{"formula": "Y6Co4NiPd", "sg": "#139", "xc": "DFT-r2SCAN", "volume [Å³/atom]": 19.8}
{"formula": "AlBP2", "sg": "#31", "xc": "DFT-PBEsol", "volume [Å³/atom]": 15.5}